- Nb substituting for Ti at the 180° domain wall on (100) in tetragonal BaTiO₃, biaxially clamped to SrTiO₃ along a and b, defect charge state +1, located at (0.5, 0.5, 0.5) of the paraelectric parent cell, periodic wall area 65 Å² per defect, wall moved without bending: r2SCAN on r2SCAN+rVV10 geometries (remark: not checked against measurements; uncorrected for its images' field, which can attract the wall) energy barrier for the DW to step through the point defect, easy direction of motion 0.232 eV, ΔE‡ of the domain-wall step through the defect, harder direction 0.232 eV, overall barrier to wall passage through the defect, lower-barrier direction 0.315 eV, overall energy barrier for the domain wall to pass the defect, harder direction 0.315 eV
- the reaction cyclo[CH2CH2CH2CHCHCH]* → chd* + H* on Rh(211), chd: 1,3-cyclohexadiene: optB88-vdW//rev-vdW-DF2 (remark: the same calculation in rev-vdW-DF2 missed its lab check) E_a from the adsorbed reactant 0.40 eV
- β-Si3N4(0001) with 6.0 NH2 and 6.0 NH per nm², N atom (in C4H14HfN3; bonded to 2 H and Hf; accepting an H bond from N) of the adsorbed product of the step N-Hf(NMe2)3* + NH3 → N-Hf(NH2)(NMe2)2* + HNMe2 (earlier: Hf(NMe2)4 binds at N-H and loses NMe2 as HNMe2), coverage 0.67 per nm²: HSE06 ΔSCF on r2SCAN+rVV10 geometries (remark: its lab check passed, but had no case like this; the product may have lower forms) N 1s BE (vs. E_vac of the adsorbate-free surface, one-point calibration to experiment) 401.18 eV, N 1s binding energy shift relative to the substrate peak 0.74 eV
- Ia-3 In₂O₃ with 9.5×10²⁰ Nb atoms/cm³ occupying 3.12% of the In positions, periodically repeated neutral dopants, site with 6 O neighbors and point symmetry 2, r2SCAN lattice constants of the pristine host, no SOC: LAK on r2SCAN geometries (remark: the same calculation in HSE06 missed its lab check; another form is close in energy, and other methods may prefer it) Fermi level position above the VBM 3.490 eV, increase in the optical absorption threshold energy 1.603 eV
- OH-terminated amorphous SiO₂ (4.1 OH nm⁻²), etch step (*O)2Si(OH)2 + H2O(g) → (*O)Si(OH)3 + *OH (H2O breaking the Si-O back bond; once the site has reacted with 1 H2O), Si center with Si-O distances of 1.62, 1.63, 1.63 and 1.64 Å before reaction, 1.63 Å bond cleaved, 1.45 nm² simulation cell: transition-state theory on RPBE//r2SCAN+rVV10 (remark: r2SCAN+rVV10 missed its lab check on barriers; a higher saddle may lie on the way; one patch of a glass that a learned potential made; one site of one small amorphous model; the surface is metastable, as it has a lower form) decadic logarithm of the barrier-crossing frequency per vacant site in s⁻¹ from the gas at 1 Torr and 250 °C -11.4, decadic logarithm of the barrier-crossing frequency per vacant site in s⁻¹ from the gas at 1 Torr and 600 °C -6.1, base-10 logarithm of the first-order rate constant in s⁻¹ for reaction of the adsorbed reactant at 25 °C -15.4, base-10 logarithm of the first-order rate constant in s⁻¹ for reaction of the adsorbed reactant at 250 °C -3.5, base-10 logarithm of the first-order rate constant in s⁻¹ for reaction of the adsorbed reactant at 600 °C 2.9
- reduced-density amorphous InGaZnO₄ (ρ = 4.75 g cm⁻³), Ga atom (bonded to 4 O; 3.16 Å from the defect) at interstitial H (charge +1; as a hydroxyl; nearest metals Zn at 2.4 Å, In at 2.5 Å, Zn at 2.8 Å, Zn at 2.9 Å and Ga at 3.2 Å): r2SCAN (remark: not checked against measurements; a learned potential made the glass; includes a lasting rearrangement of the glass; without the cell's charged background, about 0.2 eV higher per unit of positive charge; with the core hole its sign may differ) initial-state contribution to the Ga 1s binding energy shift from the average over Ga atoms in the defect-free film -0.08 eV, Ga 1s BE shift (initial state only, same atom, defective minus pristine) -0.17 eV
- initially bare TiN(100), after adsorbing 8.4 Br per nm², 0.71 nm² cell: r2SCAN+rVV10 q_Br from Bader charge analysis, averaged over added Br with 1 Ti in the first coordination shell -0.45 e, d(Br-Ti), mean for added Br bonded to 1 Ti 2.376 Å
- clean MgO(100), etch step CH3F(g) → CH3 (on 1 O) + F (on 1 Mg) (CH3F breaking its C-F bond), A_cell = 1.41 nm²: r2SCAN+rVV10 (remark: not checked against measurements) intrinsic activation barrier (referenced to the adsorbed reactants) 2.23 eV, transition state energy E_TS referenced to the free reactants 1.80 eV, energy barrier for the reverse reaction 2.15 eV, effective barrier (largest energy rise from an earlier to a later state along the pathway) 2.23 eV